Calculated properties

RPBE on rescaled r²SCAN geometries gives N trapped at a vacancy of Ta in Ta2AlC [P63/mmc] (N next to 3 Al and 1 Ta, including the vacancy's formation, N taken from N2 gas, removed Ta referred to the pure element) (remark: not checked against measurements; a site further from the vacancy may bind it more) a solution energy without ZPE correction of 2.72 eV and a heat of solution with the ZPE correction calculated in r2SCAN of 2.76 eV.
rev-vdW-DF2 gives the reaction WOCl4(g) + 2 Zn(C2H5)2(g) → W(s) + 2 ZnCl2(g) + 3/2 C2H4(g) + 2 C2H6(g) + CO(g) + H2(g) (remark: this method missed its lab check, putting depositions too far uphill) an electronic energy change of the reaction, ΔE of -0.03 eV, a reaction free energy ΔG(T = 200 °C, pi = 1 bar for each gas) of -3.11 eV, a reaction free energy ΔG(T = 300 °C, pi = 1 bar for each gas) of -3.68 eV and a reaction free energy ΔG(T = 400 °C, pi = 1 bar for each gas) of -4.25 eV.
DD-r²SCAN gives Nb substituting for Si in 4H-carborundum (in its lowest form at each charge) (remark: not checked against measurements) a (0/−) charge transition level above the VBM of 2.94 eV, a shift per unit pressure of the (0/-1) defect level measured from the valence band edge, ET − EV of 9 meV/GPa and a pressure coefficient of EC − ε(0/-1) of -6 meV/GPa.
r²SCAN ΔSCF on r²SCAN+rVV10 geometries gives a C atom (bonded to 3 H and Ga; C-Ga 1.99 Å) of intact adsorbed GaMe3 on amorphous HfO2 with 6.7 F per nm² (coverage 0.84 per nm²) (remark: not checked against measurements; one small patch, and a learned potential made the glass; the surface is metastable, as it has a lower form) an EB(C 1s) − EB(C 1s, C bonded to 3 H and Ga in gas-phase GaMe3) of -0.40 eV, a C 1s initial-state shift with respect to C bound to 3 H and Ga in the gas-phase GaMe3 molecule of 0.88 eV and a relaxation part of the C 1s core-level binding-energy shift relative to C with 3 H and Ga neighbors in isolated gas-phase GaMe3 of -1.28 eV.
r²SCAN+rVV10 predicts that an orthorhombic (Pca2_1) ZrO2(111) ferroelectric capacitor with Ru(0001) electrodes at zero bias (6 cation planes thick, hcp Ru strained to fit the film, abrupt single-domain model, polarization counted from cubic fluorite, with 1 O added for each outermost cation at its top interface, polarized away from the top interface, at the interface that the polarization points toward) (remark: not checked against measurements) has an areal density of O(film)–Ru(electrode) contacts of 6.6 per nm², a closest O(film)···Ru(electrode) contact of 2.04 Å, an average O(film)–Ru(electrode) contact distance of 2.08 Å, an areal density of Zr(film)–Ru(electrode) contacts of 30.6 per nm², a closest Zr(film)···Ru(electrode) contact of 3.00 Å and an average Zr(film)–Ru(electrode) contact distance of 3.39 Å.
r²SCAN+rVV10 gives wurtzite GaN with 16.7% In on the cation sublattice ((0001) film at +3% biaxial strain, one quasi-random Ga40In8N48 cell, uniform polarization reversal through the layered hexagonal structure) a V‡ per cation site of 23.38 Å3, a c/a ratio at the transition state of 1.458 and a calculated Eg (at the transition state) of 1.6 eV.
r2SCAN predicts that Ge substituting for Al in IrAl [Pm-3m] (remark: not checked against measurements; the ideal crystal is unstable in this method) has a heat of solution of germanium (references: bulk Ge and bulk Al) of 2.84 eV.
r²SCAN+rVV10//rev-vdW-DF2 predicts that CH3OH* → CH3O* + H* on Rh(211) precovered with 2.8 CH2CHCH2/nm² (1.07 nm² cell) (remark: the same calculation in rev-vdW-DF2 missed its lab check on clean surfaces' barriers; the slab's lower magnetic state isn't used) has an activation energy (Ea) relative to the adsorbed reactant state of 0.74 eV, an Ea,rev (from separately adsorbed products) of 1.07 eV and a transition-state energy relative to that on the clean surface, both referenced to the gas phase of 0.39 eV.
r²SCAN+rVV10//rev-vdW-DF2 predicts that CHCHC/Ir(100) (remark: the same calculation in rev-vdW-DF2 missed its lab check) has a formation energy referenced to gas-phase CH4 and H2 of 2.81 eV.
r2SCAN gives a single O atom inserted into amorphous W39Si23N38 (mean over cells, without zero-point energy) (remark: not checked against measurements; a most stable site has a host atom moved to another place, and a lower one may have been missed; a site's energy may be too low, if the glass itself settled; a cell of the glass isn't fully settled; the settled glass's own saddles weren't calculated, which makes the barrier unsure; a lower path may have been missed; for H in metallic glasses such barriers are mostly above the measured ones; a learned potential made the glass) an Ea for diffusion of 3.38 eV.
HSE06 predicts that a defect pair of Ge substituting for Al and S substituting for N in wurtzite aluminium nitride [P63mc] (in its lowest form at each charge) (remark: the pair may not be bound; not checked against measurements) has a lowest of the three principal elastic dipole components, charge +2, Fermi level pinned to the VBM (positive = lattice dilation) of 10.9 eV, a middle eigenvalue of the elastic dipole tensor, charge state +2, EF at the valence band maximum (positive for lattice expansion) of 11.1 eV and a maximum principal elastic dipole, charge +2, EF − E_VBM = 0 (positive for expansion) of 28.0 eV.
rev-vdW-DF2 predicts that Ru(acac)3* → Ru(CH3C(O)CHC(CH2)O)(acac)2* + H* on O-modified Ru(10-15) (O coverage 5.9 nm⁻²) (1.69 nm² cell, acac: acetylacetonate) (remark: the layer rearranges into a higher form than its reference, and a lower one may exist; the search may have missed a lower arrangement of the layer) has a breaking C-H bond distance at the TS of 1.48 Å, a magnitude of the imaginary frequency at the transition state in the rigid-slab approximation of 932 1/cm, a net charge on the adsorbate at the saddle point (Bader partitioning) of -0.94 e and a zero-point energy contribution to the forward activation barrier of -0.14 eV.